Simulation summary

| Compound | Space group | System | measured | Method | Remark | Ionization energy [eV] |
|---|---|---|---|---|---|---|
| tetragonal Zn$_2$SnO$_4$ (zinc orthostannate) | P4$_1$22, #91 | (100) slab | Zn2SnO4 (Fd-3m): ionisation energy 7.94 eV | r2SCAN | - | 6.37 |
| rhombohedral AlLu$_3$O$_6$(21$\bar{3}$1) slab | R$\bar{3}$, #148 | - | - | r2SCAN | - | 5.41 |
| rhombohedral Bi$_2$GeTe$_4$(0001) slab | R$\bar{3}$m, #166 | - | - | r2SCAN+D4 | - | 5.37 |
| pyrite-type MgSe$_2$(100) slab | Pa$\bar{3}$, #205 | - | - | r2SCAN | - | 5.67 |
| monoclinic In$_5$Tb$_3$S$_{12}$(001) slab | P2$_1$/m, #11 | - | - | r2SCAN | 4f levels left out | 6.33 |
| cubic magnesium germanide(111) slab | - | - | - | r2SCAN | - | 3.32 |
| monoclinic TaMgLaSrO$_6$(010) slab | Pc, #7 | - | - | r2SCAN | - | 6.00 |
| orthorhombic SnAu$_2$BaS$_4$(011) slab | C222$_1$, #20 | - | - | r2SCAN+rVV10 | - | 5.80 |
| Rb2Cr2O7 | C2/c | (100) surface, no spin | - | r2SCAN | - | 7.19 |
| In2Ge2O7 | Fd-3m | (110) surface | - | r2SCAN | - | 6.80 |
| rhombohedral Ca$_4$TeS$_3$(11$\bar{2}$0) slab | R3m, #160 | - | - | r2SCAN+rVV10 | - | 5.08 |
| I-copper tungsten sulfide(001) slab | - | - | - | r2SCAN+D4 | - | 5.88 |
| tetragonal GaIn$_3$P$_4$(102) slab | I$\bar{4}$2m, #121 | - | - | r2SCAN | - | 5.44 |
| orthorhombic LiNiPO$_4$ (lithium nickel phosphate) | Cmcm, #63 | (010) slab | - | r2SCAN+U | - | 7.82 |
| monoclinic LiK$_2$BO$_3$(001) slab | C2, #5 | - | - | r2SCAN | - | 3.30 |
| monoclinic Mg(IO$_3$)$_2$·H$_2$O(011) slab | P2$_1$/c, #14 | - | - | r2SCAN | - | 6.98 |
| (010)-oriented K2ZnTe2 surface | Ibam | - | - | r2SCAN+rVV10 | - | 4.10 |
| monoclinic ZnBa$_2$O$_3$(010) slab | C2/c, #15 | - | - | r2SCAN+rVV10 | - | 2.43 |
| In3AsSe6 | P-1 | (001) surface | - | r2SCAN+rVV10 | - | 5.82 |
| orthorhombic Ag$_2$SiSe$_3$(100) slab | Cmc2$_1$, #36 | - | - | r2SCAN | - | 5.67 |
| tetragonal thallium indium diselenide(110) slab | I4/mcm, #140 | - | - | r2SCAN+rVV10 | - | 4.64 |
| orthorhombic PtAgAsS$_2$(010) slab | Cmc2$_1$, #36 | - | - | r2SCAN+rVV10 | - | 4.40 |
| tetragonal LaBa$_2$KF$_8$(112) slab | I4/mmm, #139 | - | - | r2SCAN | - | 7.81 |
| wurtz-stannite HgAg$_2$GeS$_4$(010) slab | - | - | - | r2SCAN+rVV10 | - | 5.64 |
| zinc-blende manganese(II) sulfide(110) slab | - | - | - | r2SCAN+rVV10 | - | 5.82 |
| tetragonal InCuSiTe$_4$(100) slab | I$\bar{4}$, #82 | - | - | r2SCAN | - | 5.20 |
| triclinic BiMnO$_5$As(100) slab | P$\bar{1}$, #2 | - | - | r2SCAN+U | - | 4.83 |
| triclinic NbBi$_3$O$_7$(001) slab | P$\bar{1}$, #2 | - | - | r2SCAN+rVV10 | - | 6.00 |
| orthorhombic HfGeTe$_3$(001) slab | Pnma, #62 | - | - | r2SCAN+rVV10 | - | 4.78 |
| monoclinic CdHgO$_2$(11$\bar{1}$) slab | C2/m, #12 | - | - | r2SCAN | - | 5.32 |
| orthorhombic ZrHf$_2$N$_4$(001) slab | Cmcm, #63 | - | - | r2SCAN+rVV10 | - | 5.38 |
| monoclinic MnSiO$_3$ (manganese metasilicate) | C2/c, #15 | (110) slab | - | r2SCAN+U | - | 6.12 |